Computed values

B₃C₃MoNb₅ [P3m1] by r2SCAN (remark: doubtful) -> minimum first-shell coordination distance d_min of B 2.044 Å
B₇N₈Sb [Cm] by PBE+D3(BJ) -> minimum first-shell coordination distance d_min of B 1.427 Å, maximum first-shell B–neighbour separation r_max 1.473 Å
B₃CTi₄ [Pm] by PBE -> minimum first-shell coordination distance d_min of B 1.758 Å, maximum first-shell B–neighbour separation r_max 1.781 Å
Ga2InBAs4 [Pm] by r2SCAN -> minimum first-shell coordination distance d_min of B 2.089 Å, maximum first-shell B–neighbour separation r_max 2.290 Å
B₃Co₄ [C2/c] by PBE -> minimum first-shell coordination distance d_min of B 1.876 Å, maximum first-shell B–neighbour separation r_max 2.388 Å
B₄N₃P [Cm] by r2SCAN -> minimum first-shell coordination distance d_min of B 1.580 Å, maximum first-shell B–neighbour separation r_max 1.795 Å
AlBP₂ [C2/m] by rev-vdW-DF2 -> minimum first-shell coordination distance d_min of B 1.769 Å, maximum first-shell B–neighbour separation r_max 2.129 Å
B₂InN₃ [Cm] by PBE -> minimum first-shell coordination distance d_min of B 1.450 Å, maximum first-shell B–neighbour separation r_max 1.521 Å
B₄CoFe₃ [Pm] by PBE -> minimum first-shell coordination distance d_min of B 1.797 Å, maximum first-shell B–neighbour separation r_max 1.805 Å
AlB₂N₃ [Cm] by PBE -> minimum first-shell coordination distance d_min of B 1.480 Å, maximum first-shell B–neighbour separation r_max 1.490 Å